| Crystal | Symmetry | Case | Functional | Remark | Result |
|---|---|---|---|---|---|
| In2Si2O7 | C2/m | -0.8% uniaxial strain along [010] | r²SCANh | doubtful: the step to a band edge, which was taken from another method's bands, may not hold here | computed band-gap energy 4.59 eV |
| AgCuZr4 | P4/mmm, No. 123 | - | MACE-MPA-0 (machine-learned potential) | - | volume per atom 20.5 A^3/atom |